Simulation summary

compound & symmetry & functional & result \\
\hline
Np$_3$Te$_4$ & I-43d, no. 220 & r2SCAN+rVV10 & plasma frequency 1.26 eV; rms Fermi velocity 1.80 ×10⁵ m/s; resistivity times mean free path 59.3 ×10⁻¹⁶ Ω m²; spin polarisation of current 100 % \\
Ag$_2$RhSc$_8$ & C2/m, no. 12 & r2SCAN & plasma frequency 1.48 eV; rms Fermi velocity 1.97 ×10⁵ m/s; resistivity times mean free path 47.3 ×10⁻¹⁶ Ω m²; lowest plasma frequency 1.39 eV; highest plasma frequency 1.53 eV; resistivity times mean free path along best axis 42.0 ×10⁻¹⁶ Ω m² \\
In$_2$Pt$_2$PdZr$_3$Mg & Amm2, no. 38 & r2SCAN & plasma frequency 3.13 eV; rms Fermi velocity 4.12 ×10⁵ m/s; resistivity times mean free path 23.3 ×10⁻¹⁶ Ω m²; lowest plasma frequency 1.31 eV; highest plasma frequency 4.94 eV; resistivity times mean free path along best axis 10.5 ×10⁻¹⁶ Ω m² \\
RhCa$_2$ & Fm-3m, no. 225 & r2SCAN & plasma frequency 3.83 eV; rms Fermi velocity 4.24 ×10⁵ m/s; resistivity times mean free path 14.9 ×10⁻¹⁶ Ω m² \\
CrVB$_4$ & Immm, no. 71 & r2SCAN & plasma frequency 3.81 eV; rms Fermi velocity 3.30 ×10⁵ m/s; resistivity times mean free path 12.3 ×10⁻¹⁶ Ω m²; lowest plasma frequency 3.40 eV; highest plasma frequency 4.05 eV; resistivity times mean free path along best axis 10.2 ×10⁻¹⁶ Ω m² \\
Ni$_3$VP$_4$O$_{16}$ & Pm, no. 6 & r2SCAN+U & plasma frequency 0.30 eV; rms Fermi velocity 0.91 ×10⁵ m/s; resistivity times mean free path 555 ×10⁻¹⁶ Ω m²; lowest plasma frequency 0.09 eV; highest plasma frequency 0.37 eV; resistivity times mean free path along best axis 342 ×10⁻¹⁶ Ω m² \\
Hf3ZrRh4 & R-3m & r2SCAN & plasma frequency 3.75 eV; rms Fermi velocity 3.39 ×10⁵ m/s; resistivity times mean free path 12.9 ×10⁻¹⁶ Ω m²; lowest plasma frequency 3.72 eV; highest plasma frequency 3.81 eV; resistivity times mean free path along best axis 12.7 ×10⁻¹⁶ Ω m² \\
YMg2Ag4Zn & R-3m & r2SCAN & plasma frequency 5.93 eV; rms Fermi velocity 7.80 ×10⁵ m/s; resistivity times mean free path 11.4 ×10⁻¹⁶ Ω m²; lowest plasma frequency 5.87 eV; highest plasma frequency 5.96 eV; resistivity times mean free path along best axis 11.3 ×10⁻¹⁶ Ω m² \\